DFT results

With LAK on r2SCAN geometries, we obtain for an O atom (neighbours Ga at 1.89 Å (which has 4 O), Zn at 2.00 Å (4 O), In at 2.10 Å (5 O), Ga at 2.20 Å (3 O); 3.98 Å from the defect) at an O vacancy holding one H (charge 0; as H on metal; the missing O was bonded to 1 In, 1 Ga and 1 Zn; nearest metals In at 2.0 Å, Zn at 2.2 Å, Ga at 2.4 Å, Zn at 3.1 Å and Zn at 3.2 Å) in amorphous mixed oxide of indium, gallium and zinc in the atomic proportions 1:1:2 (remark: a learned potential made the glass; it may ionize in a larger cell; this form is never the stable one in HSE06) a s-projected atomic spin population (PAW sphere) of 0.007 electrons and a p component of the local spin magnetization in the PAW sphere of 0.036 electrons.
With r2SCAN, we obtain for an H atom (neighbours Ga at 1.59 Å (which has 3 O); nearest O at 2.50 and 2.60 Å) at an O vacancy with one H 3.5 Å away (charge 0; as H on metal; the missing O was bonded to 1 In, 1 Ga and 2 Zn; the metals nearest to the vacant site are In at 1.7 Å, In at 2.2 Å, In at 2.3 Å, Zn at 2.9 Å and Ga at 3.4 Å) in amorphous In-Ga-Zn oxide (In:Ga:Zn = 4:2:3) (remark: a learned potential made the glass; this form is never the stable one in HSE06) a s-projected atomic spin population (PAW sphere) of 0.002 electrons.
Calculations on a Ga atom (neighbours O at 1.86, 1.88, 1.88 and 1.92 Å; nearest metal Zn at 2.80 Å; 4.9 Å from the defect) at an O vacancy holding one H (charge 0; as H on metal; the missing O was bonded to 3 Ga; nearest metals Ga at 1.7 Å, Ga at 1.9 Å, Ga at 2.3 Å, Zn at 3.4 Å and Zn at 3.7 Å) in amorphous Ga-Zn-O with Ga:Zn = 1:2 with r2SCAN (remark: a learned potential made the glass; it may ionize in a larger cell; this form is never the stable one in HSE06) yield a s-projected atomic spin population (PAW sphere) of 0.010 electrons, a p component of the local spin magnetization in the PAW sphere of 0.005 electrons and a d-projected spin population within the atomic PAW sphere of 0.001 electrons.
Calculations on an In atom (neighbours O at 2.11, 2.14, 2.16 and 2.19 Å; H at 2.33 Å; nearest metal Ga at 2.85 Å; 2.17 Å from the defect) with the most spin in its sphere at an O vacancy with one H 2.8 Å away (charge 0; as H on metal; the missing O was bonded to 1 In and 2 Ga; the metals nearest to the vacant site are Ga at 2.1 Å, In at 2.2 Å, Ga at 2.6 Å, In at 2.8 Å and Ga at 3.2 Å) in amorphous In-Ga-O with In:Ga = 1:5 with r2SCAN (remark: a learned potential made the glass; this form is never the stable one in HSE06) yield a s-projected atomic spin population (PAW sphere) of 0.143 electrons, a p component of the local spin magnetization in the PAW sphere of 0.068 electrons and a d-projected spin population within the atomic PAW sphere of 0.009 electrons.